SiClI adsorbed on Ni-terminated δ-Ni2Si(100) (axes b < a < c) was studied in r2SCAN+rVV10//rev-vdW-DF2 (remark: the same calculation in rev-vdW-DF2 missed its lab check; an adsorbate has partly split), where its reaction energy of formation from gaseous HCl, SiH<sub>4</sub>, HI and H<sub>2</sub> equals -3.71 eV. The etch step (*N)SiF3 + PF5(g) → *N(PF4) + SiF4(g) (PF5 breaking the last Si-N back bond; once the site has reacted with 2 HF; the site also has a dative bond) on β-Si<sub>3</sub>N<sub>4</sub> (0001) slab with 6.0 surface NH<sub>2</sub> and 6.0 surface NH per square nanometer (simulation cell with a 1.50 nm² cross-section parallel to the surface) was studied in RPBE//r2SCAN+rVV10 (remark: not checked against measurements; other bonds change too; the reference surface relaxed to a lower form), where its energy of reaction between the separated reactants and the separated products equals 0.14 eV. Within r2SCAN+rVV10//rev-vdW-DF2, the reaction Al(N(CH3)2)(CH3)* → Al(CH3)* + N(CH3)2* on Al/Sc-terminated Al3Sc(111) (remark: this method puts whole depositions too far uphill) is found to have an energy of reaction with all species adsorbed separately of 0.32 eV. Within r2SCAN, an O atom (bonded to 1 In and 3 Zn; 3.35 Å from the defect) at interstitial H (charge +1; as a hydroxyl; nearest metals Zn at 2.3 Å, Zn at 2.4 Å, Zn at 2.5 Å, In at 2.5 Å and In at 2.7 Å) in glassy InGaZnO<sub>4</sub> (remark: not checked against measurements; a learned potential made the glass; without the cell's charged background, about 0.2 eV higher per unit of positive charge; with the core hole its sign may differ) is found to have an O 1s XPS binding energy shift (initial-state approximation) referenced to the mean of all O sites in the defect-free film of 0.17 eV and an initial-state contribution to the O 1s binding energy shift, referenced to the same atom with no defect present of 0.13 eV. Within ωB97M-V//ωB97X-D3(BJ), the gas-phase dissociative ionization e⁻ + Ta(NtBu)(OH)3 → Ta(NtBu)(OH)2⁺ + OH + 2 e⁻ (remark: not checked against measurements) is found to have a thermochemical threshold at 0 K of 12.35 eV. the aqueous conversion of [CoF3(H2O)2]⁻ (trigonal bipyramidal, quartet) to [CoF3(H2O)3]⁻ (octahedral, quartet) (balanced by liquid water) was studied in LC-ωPBE-D3(BJ)/SMD//B3LYP-D4 with no outer waters (remark: not checked against measurements), where its standard-state Gibbs free energy change (25 °C) equals 25.3 kJ mol⁻¹. Within PBEsol ΔSCF on r2SCAN+rVV10 geometries, a C atom (bonded to H, 2 C and Ru; one of 6 alike) of intact adsorbed (benzene)(1,3-cyclohexadiene)ruthenium on Mo(110) slab with a p(2×1) array of O adatoms in threefold-coordinated hollows (½ monolayer) (surface concentration Γ = 0.89 nm⁻²) (remark: not checked against measurements; partly dissociated, with a bond stretched by over 18%; at best metastable, as a reacted form is lower) is found to have a core-level C 1s binding-energy shift (relative to C bonded to H, 2 C and Ru in gaseous Ru(C6H6)(chd), 1.42, 1.43 and 2.13 Å from its heavy neighbours, after adding the adsorbate-free surface's work function) of -0.35 eV. Within DLPNO-CCSD(T)/CBS//B3LYP-D4 plus ωB97M-V/SMD solvation with no outer waters and a literature proton hydration energy, the deprotonation of [MoO(O<sub>2</sub>)<sub>2</sub>(H<sub>2</sub>O)<sub>2</sub>] in water to give [MoO(O<sub>2</sub>)<sub>2</sub>(OH)]⁻, H<sub>2</sub>O and H⁺ (ligand, in any protonation state: peroxide) (remark: the same calculation in ωB97M-V/SMD missed its lab check; the method's mean absolute error on like measurements is 4.4 log units) is found to have an acidity constant pK_a at 25 °C of -1.0. Within r2SCAN+rVV10//PBE0-D3(BJ), the gas-phase reaction SiCl(CH3)3 → Si(CH2)(CH3)2 + HCl (remark: not checked against measurements) is found to have a reaction enthalpy at 298 K of 330.4 kJ mol⁻¹. gaseous HfH2F⁺ (singlet, cation of: fluorodihydridohafnium) was studied in ωB97X-D3(BJ), where its harmonic vibrational wavenumber (mode 1 of 6, in increasing order) equals 448 cm^-1, its harmonic vibrational wavenumber (mode 2 of 6, in increasing order) equals 488 cm^-1, its harmonic vibrational wavenumber (mode 3 of 6, in increasing order) equals 626 cm^-1, its harmonic vibrational wavenumber (mode 4 of 6, in increasing order) equals 761 cm^-1, its harmonic vibrational wavenumber (mode 5 of 6, in increasing order) equals 1882 cm^-1 and its harmonic vibrational wavenumber (mode 6 of 6, in increasing order) equals 1900 cm^-1. surface-bound I atom on Al-terminated RuAl(100) was studied in r2SCAN+rVV10//rev-vdW-DF2 (remark: the same calculation in rev-vdW-DF2 missed its lab check), where its adsorption energy E<sub>ads</sub> (negative = bound) equals -3.10 eV and its formation energy with HI(g) and H<sub>2</sub>(g) as reference states equals -2.01 eV. the reaction Al(CH3CH(CH2)CH3)(Me-amd)* → Al(CH3CH(CH2)CH3)* + Me-amd* on Al/Ir-terminated IrAl(110) (Me-amd: N,N'-dimethylacetamidinate) was studied in r2SCAN+rVV10//rev-vdW-DF2 (remark: the same calculation in rev-vdW-DF2 missed its lab check), where its transition-state energy relative to the adsorbed reactant equals 0.73 eV.